First-principles data

formula & case & theory & remark & result \\
\hline
dissociation of adsorbed CHCHCHCHC into CCHCHCHC* and H* on Al-terminated θ-CuAl2(001) & - & optB88-vdW//rev-vdW-DF2 & not checked against measurements & reaction energy (each species adsorbed separately) 0.10 eV \\
MoOBr3_ads → MoBr3_ads + O_ads on silicon-terminated tetragonal MoSi2(112) & - & RPBE//rev-vdW-DF2 & this method puts whole depositions too far uphill & reaction energy (each species adsorbed separately) -0.91 eV \\
elementary step CH2NH2* → CHNH2* + H* at the Al/Co-terminated (110) surface of CoAl & - & r²SCAN+rVV10//rev-vdW-DF2 & not checked against measurements; the slab's lower magnetic state isn't used & reaction energy (each species adsorbed separately) -0.45 eV \\
the reaction CH2NH2* → CH2NH* + H* on Si-terminated NiSi2(111) & - & optB88-vdW//rev-vdW-DF2 & not checked against measurements & reaction energy (each species adsorbed separately) 0.08 eV \\
amorphous WO3 with 4.1 OH per nm² (a model of tungsten's native oxide) & reaction O-H* + Ru(EtCp)2 → O-Ru(EtCp)* + EtCpH (Ru(EtCp)2 = bis(ethylcyclopentadienyl)ruthenium) at a full inhibitor layer of acetic acid (bound by AcOH + OH* → C2H3O2* + H2O; 3.4 per nm²), less one molecule per cell,, 1.46 nm² cell & HSE06-D3(BJ)//r²SCAN+rVV10 & not checked against measurements; one patch of a glass that a learned potential made & reaction energy (from the separated reactants to the adsorbed products) 0.33 eV \\
AlN(10-10) with each surface Al terminated by one F and each surface N by one H & etch step *AlF + *NH + HCl(g) → *AlF-Cl + *NH-H (HCl splitting its H-Cl bond over AlF and NH), 0.93 nm² supercell & RPBE//r²SCAN+rVV10 & not checked against measurements; other bonds change too & reaction energy (from the separated reactants to the product, at the best site found) 2.15 eV \\
Mo(110) with 5.4 Cl/nm² on the terrace & etch step *MoOCl2 + *Cl → MoOCl3(g) (the Mo is an adatom, and takes Cl from the terrace), surface unit cell of 1.12 nm² & RPBE//r²SCAN+rVV10 & not checked against measurements; the open-shell product is less sure & reaction energy (to the separated products) 2.53 eV; desorption energy of the gaseous product (from its lowest adsorbed form found) 2.56 eV \\
formation of dmap* and SiH2* from SiH2OCH(CH2N(CH3)2)(CH3)* on the NiSi(111) surface terminated by Ni and Si & dmap: 1-dimethylamino-2-propoxide & rev-vdW-DF2 & not checked against measurements & reaction energy (each species adsorbed separately) -0.47 eV \\
reaction CoCp(CO)2* + O* → CoCp(CO)* + CO2* on Co(0001) & - & RPBE//rev-vdW-DF2 & this method puts whole depositions too far uphill & reaction energy (each species adsorbed separately) -0.07 eV \\
reaction Ta((CH3)3CN)(N(CH3)2)* → Ta(N(CH3)2)* + (CH3)3CN* on Si-terminated TaSi2(10-12) & - & rev-vdW-DF2 & this method puts whole depositions too far uphill & reaction energy (each species adsorbed separately) 0.42 eV \\
non-crystalline Ta2O5 & reaction Ta-O + H2O → Ta-OH + H-O of one molecule with one Ta-O bond, for one 2.06 Å Ta–O bond chosen for its low-energy transition state, attacked Ta coordinated by 5 O, leaving O by 2 Ta, Ta–O–Ta angle 139° & r²SCAN+rVV10 & this method missed its lab check on reaction energies; a learned potential made the glass; other bonds change too; the search is unsure in glasses with a metal; the attacked bond doesn't fully break & reaction energy (from the free gas and the empty glass, negative if favourable) -0.61 eV \\
scission of CH2CH* into C2H2* and H* on γ-TiAl(110) terminated by Al & - & r²SCAN+rVV10//rev-vdW-DF2 & not checked against measurements; the slab's lower magnetic state isn't used & reaction energy (each species adsorbed separately) -0.69 eV \\
elementary step *Al(acac)(CH3) → *Al(CH3) + *acac on IrAl(110) (Al/Ir-terminated) & acac: acetylacetonate & r²SCAN+rVV10//rev-vdW-DF2 & this method puts whole depositions too far uphill & reaction energy (each species adsorbed separately) 0.84 eV \\
OH-covered Cu2O(100) (5.6 bridging OH per nm²), a model for native Cu oxide & reaction HfCl4 → HfCl3* + Cl* at a full inhibitor layer of aniline (bound by aniline + OH* → C6H6N* + H2O; 4.2 per nm²), less one molecule per cell,, 1.43 nm² surface unit cell & HSE06-D3(BJ)//r²SCAN+rVV10 & not checked against measurements & reaction energy (from the separated reactants to the adsorbed products) -2.05 eV \\
bare WC(0001), ending in W & reaction SiMe3(NMe2) → SiC4H12N* + CH3* (SiMe3(NMe2) = (dimethylamino)trimethylsilane), 0.88 nm² surface unit cell & rev-vdW-DF2//r²SCAN+rVV10 & not checked against measurements & reaction energy (from the separated reactants to the adsorbed products, with the surface annealed) -2.81 eV \\
reaction TiBr4* + Si* → TiBr3* + SiBr* on Si-terminated TiSi(210) (axes b < c < a) & - & RPBE//rev-vdW-DF2 & this method puts whole depositions too far uphill & reaction energy (each species adsorbed separately) -0.23 eV \\
reaction Me-amd* + HI* → HMe-amd* + I* on Ir(111) & HMe-amd: N,N'-dimethylacetamidine, Me-amd: N,N'-dimethylacetamidinate & optB88-vdW//rev-vdW-DF2 & not checked against measurements & reaction energy (each species adsorbed separately) -1.51 eV \\
clean Cu(111) surface & reaction RuO4 → RuO3* + O* at a full inhibitor layer of ethanol (bound by EtOH → C2H5O* + ½ H2; 4.7 per nm²), 1.48 nm² surface unit cell & rev-vdW-DF2//r²SCAN+rVV10 & not checked against measurements; the inhibitors move aside, over an unknown barrier & reaction energy (from the separated reactants to the adsorbed products) -2.07 eV \\
the reaction CH3I* → CH3* + I* on Mo/N-terminated β-Mo2N(001) & - & r²SCAN+rVV10//rev-vdW-DF2 & not checked against measurements & reaction energy (each species adsorbed separately) -2.25 eV \\
hydrogen-terminated Si(001)-2×1 surface with one germanium atom on the nearest equivalent top-layer site that is not bonded to the reacting site & reaction H* + H* → H2(g) (recombinative desorption) at the two atoms of one dimer (Si-H and Si-H), surface cell area 2.36 nm² & r²SCAN+rVV10 & not checked against measurements & reaction energy (to the separated products) 2.22 eV; reaction energy (to the adsorbed products, before desorption) 2.18 eV; desorption energy of the gaseous product 0.04 eV \\
dried amorphous SiO2, with strained, exposed Si and 1.4 free OH per nm² & reaction O-H* + B2H6 → O-B2H5* + H2, 1.45 nm² cell & r²SCAN+rVV10 & not checked against measurements; one patch of a glass that a learned potential made; other bonds change too; the slab has a lower form & reaction energy (from the separated reactants to the separated products) -0.53 eV \\
Si(001)-2×1 surface with a single subsurface C atom beneath the reactive site, otherwise clean & reaction SiH2Cl* → SiH2* + Cl* (decomposition of an adsorbed fragment; the group's Cl moves to a surface Si atom that is two bonds from its site, and its Si atom bonds to a surface Si atom that is two bonds from its site) at the two atoms of one dimer (Si-SiH2Cl and Si-Cl), surface cell area 2.36 nm² & rev-vdW-DF2//r²SCAN+rVV10 & not checked against measurements & reaction energy (to the product, at the best site found) -1.01 eV \\
non-crystalline Hf2Si2O5N2 & reaction Hf-N + NH3 → Hf-NH2 + H-N of one molecule with one Hf-N bond, single typical site: bond length 2.33 Å, Hf under attack with 6 O and 1 N neighbors, departing N with 1 Si and 3 Hf neighbors and angles to the bond of 90°, 101° and 114° & r²SCAN+rVV10 & this method missed its lab check on reaction energies; a learned potential made the glass; other bonds change too; the search is unsure in glasses with a metal; includes a lasting rearrangement of the glass & reaction energy (from the free gas and the empty glass, negative if favourable) 0.21 eV \\
reaction N2H4* → 2 NH2* on Ru(0001) precovered with 0.6 cymene per nm² & 1.59 nm² cell, cymene: p-cymene & rev-vdW-DF2 & not checked against measurements & reaction energy (each species adsorbed separately) -1.78 eV \\
H atom transfer from adsorbed CH3NH to the Si-terminated CoSi2(111) surface, leaving CH2NH* & - & rev-vdW-DF2 & not checked against measurements & reaction energy (each species adsorbed separately) 0.44 eV \\
reaction Ta(N(CH3)2)5* + H* → Ta(N(CH3)2)4* + HN(CH3)2* on Al-terminated Al3Ta(110) & - & optB88-vdW//rev-vdW-DF2 & this method puts whole depositions too far uphill & reaction energy (each species adsorbed separately) -1.68 eV \\
reaction cyclo[CH2CH2CHCHCH]* → CpH* + H* on Sc/Si-terminated ScSi(010) (axes c < a < b) & - & r²SCAN+rVV10//rev-vdW-DF2 & not checked against measurements & reaction energy (each species adsorbed separately) 0.15 eV \\
HCHO(a) → CH2(a) + O(a) on the Rh(111) facet & - & rev-vdW-DF2 & not checked against measurements & reaction energy (each species adsorbed separately) -0.33 eV \\
bare TiN(100) & reaction Ru(tmm)(CO)3 → Ru(tmm)(CO)2* + CO* (Ru(tmm)(CO)3 = tricarbonyl(trimethylenemethane)ruthenium) at a full inhibitor layer of pyrrole (bound by pyrrole → C4H4N* + ½ H2; 3.9 per nm²), 1.78 nm² cell & optB88-vdW//r²SCAN+rVV10 & not checked against measurements; the inhibitors move aside, over an unknown barrier & reaction energy (from the separated reactants to the adsorbed products) 0.41 eV \\
reaction WF2* + H* → WF* + HF* on the W(110) surface & - & RPBE//rev-vdW-DF2 & this method puts whole depositions too far uphill & reaction energy (each species adsorbed separately) 1.52 eV \\
bare C54 TiSi2(001) surface & reaction [C2H6N]* + Ru(tmm)(CO)3 → [C2H6N]Ru(tmm)(CO)2* + CO (Ru(tmm)(CO)3 = tricarbonyl(trimethylenemethane)ruthenium) at a full inhibitor layer of bis(dimethylamino)dimethylsilane (bound by SiMe2(NMe2)2 → SiC4H12N* + C2H6N*; 1.3 per nm²), 1.57 nm² surface unit cell & rev-vdW-DF2//r²SCAN+rVV10 & not checked against measurements; the slab has a lower form & reaction energy (from the separated reactants to the separated products) 2.15 eV \\
amorphous Si3N4 with 4.3 NH2 and 4.3 NH per 100 Å² of surface & reaction N-H* + HfCp(NMe2)3 → N-Hf(C5H5)(NMe2)2* + HNMe2 (HfCp(NMe2)3 = (cyclopentadienyl)tris(dimethylamido)hafnium) at a full inhibitor layer of methanesulfonic acid (bound by MeSO3H + NH2* → CH3SO3* + NH3; 3.4 per nm²), less one molecule per cell,, 1.16 nm² surface unit cell & r²SCAN+rVV10 & not checked against measurements; a spectator ligand has slipped on or left its metal; its edge-sharing tetrahedra may be unusually reactive; one patch of a glass that a learned potential made; the slab has a lower form & reaction energy (from the separated reactants to the adsorbed products) 0.91 eV \\